First-principles data

DFT-HSE06 run on Ir4Rh (space group R-3m), (10-11)-oriented surface, 4.7 Å film finished: N(E) within ~0.2 eV of EF = 0.860 states/eV per atom
DFT-HSE06 run on Sc8P3S4O (space group R-3m), boron-for-sulfur substitution (BS) (site 1 of 2), 1 in 8 finished: N(E) within ~0.4 eV of EF = 0.285 states/eV per atom
PET-OMat-S (machine-learned potential) run on HfPdSi (space group Pnma), tantalum-for-hafnium substitution (TaHf), 1 in 16 finished: substitutional energy = 0.93 eV
DFT-PBEsol run on MgRh3In2 (space group P4/mmm) finished: minimum optical phonon frequency ω_min at the Γ point (imaginary modes negative) = 91.15 cm^-1
DFT-HSE06 run on Sc4TiAs5, thin film exposing the (100) face, about 8 Å thick ({310} on the underlying cubic axes), with Hf for the outermost Sc finished: calculated E_gap = 0.00 eV
MACE-MPA-0 (machine-learned potential) run on Cu2SiTe3 (space group Cc) finished: enthalpy of formation = -0.10 eV/atom
DFT-r2SCAN run on Ta3MoN4 (space group P2/m) finished: compression modulus = 352 GPa
SG4 run on CsRbMgFeH6 (space group P3m1) (remark: doubtful) finished: electron effective mass = 2.21 m0
DFT-HSE06 run on Co2In3 (space group P-3m1), iron-for-cobalt substitution (FeCo), 1 in 12 (remark: doubtful: the cells may differ in a second way, such as a distortion that only some of them made, so their differences needn't come from the stated change) finished: N(E) within ~0.4 eV of EF = 0.266 states/eV per atom, spin polarization near the Fermi level = -30.56 %, net spin magnetic moment per cell = 17.76 μ_B, largest local spin magnetic moment μ_spin = 2.918 μ_B
DFT-r2SCAN run on PbSnS2 (space group Pmmn), (100)-oriented surface, 4.1 Å film finished: electron affinity = 3.22 eV
DFT-HSE06 run on Cd3Zn5S6Te2 (space group P3m1), iodine-for-sulfur substitution (IS) (site 2 of 6), 1 in 18 finished: calculated maximum bandgap in the neighbourhood of the Fermi energy = 0.795 eV, calculated HOMO-LUMO energy gap ΔEHL = 0.000 eV
DFT-HSE06 run on MgScCu4 (space group F-43m), neutral magnesium monovacancy (VMg), 48-atom cell finished: N(E) within ~0.4 eV of EF = 0.390 states/eV per atom
SevenNet-l3i5 (machine-learned potential) run on Mg4VO5 (space group I4/m), (001) surface, 4.2 Å film (remark: not the ground state) finished: surface energy γ = 0.83 J m-2
DFT-r2SCAN run on CoSe (cobalt(II) selenide) (space group R-3m), atomically thin sheet, 2 layers finished: workfunction = 4.49 eV
HSE06+D3 run on NaTaBr6 (space group C2/m) (remark: doubtful) finished: hole conductivity effective mass (directional harmonic mean) = 2.055 m0
DFT-HSE06 run on LaCrSe3 (space group Pnma), (010)-oriented surface, 3.9 Å film finished: electron affinity = 5.01 eV
DFT-PBEsol run on Pd4Au3Sn2 (space group C2/m) (remark: without LO-TO splitting) finished: highest Γ-point phonon frequency = 174 cm^-1
r2SCAN+SOC run on La3Ir2 (space group R-3), hafnium-for-lanthanum substitution (HfLa) (14-fold site), 1 in 18 finished: substitutional energy = 0.08 eV
r2SCAN+D3(BJ)-ATM run on Hf3ZrS5Se3 (space group P3m1), neutral S-on-Se antisite (site 2 of 3), 36-atom cell, from the pure elements (remark: doubtful: it includes the strain energy of another functional's geometry) finished: defect formation energy = -0.51 eV
DFT-HSE06 run on LaScAgGa (space group F-43m), (110)-oriented surface, 12.6 Å film finished: N(E) within ~0.2 eV of EF = 0.569 states/eV per atom
DFT-PBEsol run on NiAl2O4 (space group I41/amd), Bi substituting for Ni, 1 in 4 finished: N(E) within ~0.4 eV of EF = 0.296 states/eV per atom, spin polarization near the Fermi level = -99.67 %, net spin magnetic moment per cell = 5 μ_B, largest local spin magnetic moment μ_spin = 1.432 μ_B
DFT-r2SCAN run on TiCoSi (space group P-62m), cadmium-for-cobalt substitution (CdCo), 1 in 9 finished: substitutional energy = 2.16 eV
PET-OMAD-S (machine-learned potential) run on HfNbNiGe2 (space group C2/m), W substituting for Hf, 1 in 6 finished: substitutional energy = 2.45 eV
r2SCAN+D3(BJ) run on Al2In2AsSb3 (space group C2) (remark: doubtful: it includes the strain energy of another functional's geometry) finished: excess enthalpy over a mechanical mixture of I-42m In4AsSb3 and I-42m Al4AsSb3 = -0.406 meV per atom